Simulation summary

The reaction Si-C + HCl → Si-Cl + H-C of one molecule with one Si-C bond in amorphous Si-O-C network in which 9% of the atoms are C and none are H (model stoichiometry Si42C10O64) (at one 1.89 Å bond picked as typical, with the attacked Si bonded to 2 O and 2 C, and the leaving C to 4 Si at angles of 82°, 112° and 120° to the bond) was studied in r2SCAN+rVV10 (remark: this method missed its lab check on reaction energies; the glass is a bond-switching model), where its reaction free energy ΔG (T = 25 °C, p = 1 bar for each gas) equals 1.63 eV, its reaction free energy ΔG (T = 400 °C, p = 1 bar for each gas) equals 2.25 eV and its reaction free energy ΔG (T = 900 °C, p = 1 bar for each gas) equals 3.05 eV. The reaction Si-O + H2 → Si-H + H-O of one molecule with one Si-O bond in densified vitreous SiO2 (at one 1.63 Å bond picked as typical, with the attacked Si bonded to 4 O, and the leaving O to 2 Si at an angle of 131° to the bond) was studied in r2SCAN+rVV10 (remark: this method missed its lab check on reaction energies; the glass is a bond-switching model), where its reaction free energy ΔG (T = 25 °C, p = 1 bar for each gas) equals 2.32 eV, its reaction free energy ΔG (T = 400 °C, p = 1 bar for each gas) equals 2.79 eV and its reaction free energy ΔG (T = 900 °C, p = 1 bar for each gas) equals 3.42 eV. Within r2SCAN+rVV10, the reaction Si-O + CH3OH → Si-OCH3 + H-O of one molecule with one Si-O bond in porous organosilicate glass (SiCOH) with two methyl groups to three Si (modelled as Si27C18O45H54) (at one 1.63 Å bond picked for a low product, with the attacked Si bonded to 3 O and 1 C, and the leaving O to 2 Si at an angle of 138° to the bond) (remark: this method missed its lab check on reaction energies; the glass is a bond-switching model) is found to have a reaction free energy ΔG (T = 25 °C, p = 1 bar for each gas) of 0.10 eV, a reaction free energy ΔG (T = 400 °C, p = 1 bar for each gas) of 0.70 eV and a reaction free energy ΔG (T = 900 °C, p = 1 bar for each gas) of 1.45 eV. Within r2SCAN+rVV10, the reaction Si-OH + H2S → Si-SH + H2O of one molecule with one Si-OH bond in Si36O75H6 model of amorphous SiO2 with a 1:6 OH-to-Si ratio (at one 1.62 Å bond picked as typical, with the attacked Si bonded to 4 O, and the leaving O to 1 H and 1 Si at an angle of 114° to the bond) (remark: this method missed its lab check on reaction energies; the glass is a bond-switching model) is found to have a ΔrG at 25 °C and gas partial pressures of 1 bar each, with the by-product released as a gas of 0.75 eV, a ΔrG at 400 °C and gas partial pressures of 1 bar each, with the by-product released as a gas of 0.73 eV and a ΔrG at 900 °C and gas partial pressures of 1 bar each, with the by-product released as a gas of 0.71 eV. The reaction Si-Si + CH3OH → Si-OCH3 + H-Si of one molecule with one Si-Si bond in hydrogenated a-Si containing 10 atomic percent hydrogen (represented by H12Si108) (at one 2.45 Å bond picked for a low transition state, with the attacked Si bonded to 1 H and 3 Si, and the leaving Si to 4 Si at angles of 109°, 119° and 122° to the bond) was studied in r2SCAN+rVV10 (remark: this method missed its lab check on reaction energies; a learned potential made the glass; some cells of the glass have a lower form; includes a settling of the glass itself), where its reaction free energy ΔG (T = 25 °C, p = 1 bar for each gas) equals -1.52 eV, its reaction free energy ΔG (T = 400 °C, p = 1 bar for each gas) equals -0.83 eV and its reaction free energy ΔG (T = 900 °C, p = 1 bar for each gas) equals 0.03 eV. Within r2SCAN+rVV10, the reaction Si-O + H2S → Si-SH + H-O of one molecule with one Si-O bond in amorphous SiOCN containing 11 atomic percent hydrogen (modeled as Si40O40N18C10H14) (at one 1.61 Å bond picked as typical, with the attacked Si bonded to 2 O, 1 N and 1 C, and the leaving O to 2 Si at an angle of 152° to the bond) (remark: this method missed its lab check on reaction energies; the glass is a bond-switching model; the attacked bond doesn't fully break) is found to have a reaction free energy ΔG (T = 25 °C, p = 1 bar for each gas) of 2.58 eV, a reaction free energy ΔG (T = 400 °C, p = 1 bar for each gas) of 3.23 eV and a reaction free energy ΔG (T = 900 °C, p = 1 bar for each gas) of 4.05 eV. Within r2SCAN+rVV10, the reaction Si-Si + H2 → Si-H + H-Si of one molecule with one Si-Si bond in amorphous Si44O66 cell representing SiOₓ at x = 1.5 (at one 2.36 Å bond picked for a low transition state, with the attacked Si bonded to 2 O and 2 Si, and the leaving Si to 2 O and 2 Si at angles of 97°, 115° and 117° to the bond) (remark: this method missed its lab check on reaction energies; the glass is a bond-switching model) is found to have a reaction free energy ΔG (T = 25 °C, p = 1 bar for each gas) of 1.07 eV, a reaction free energy ΔG (T = 400 °C, p = 1 bar for each gas) of 1.58 eV and a reaction free energy ΔG (T = 900 °C, p = 1 bar for each gas) of 2.26 eV. The reaction W-O + H2O → W-OH + H-O of one molecule with one W-O bond in amorphous-phase WO3 (at one 1.94 Å bond picked as typical, with the attacked W bonded to 6 O, and the leaving O to 2 W at an angle of 121° to the bond) was studied in r2SCAN+rVV10 (remark: this method missed its lab check on reaction energies; a learned potential made the glass; other bonds change too; its cells are open ones, with large voids; the search is unsure in glasses with a metal), where its reaction free energy ΔG (T = 25 °C, p = 1 bar for each gas) equals 0.73 eV, its reaction free energy ΔG (T = 400 °C, p = 1 bar for each gas) equals 1.37 eV and its reaction free energy ΔG (T = 900 °C, p = 1 bar for each gas) equals 2.18 eV.